Simulation summary

* monoclinic Ba2Au2Sn (space group C2/c, monoclinic): PBEsol Debye characteristic temperature from elastic data 156.0 K
* trigonal Fe7Mn3 (space group P3m1, trigonal): PBEsol enthalpy of formation -0.02 eV/atom
* tetragonal Cr3Al4 (space group I4/mmm, tetragonal): SCAN electronic DOS in a window of about ±0.2 eV centered on the Fermi energy 0.331 states/eV per atom, spin polarisation in the vicinity of the Fermi level -20.83 %, maximum local spin moment 2.251 Bohr magnetons
* tetragonal BaIn6Si2 (space group P4/mmm, tetragonal), keeping the BaIn6Al2 lattice: r2SCAN electronic DOS in a window of about ±0.2 eV centered on the Fermi energy 0.485 states/eV per atom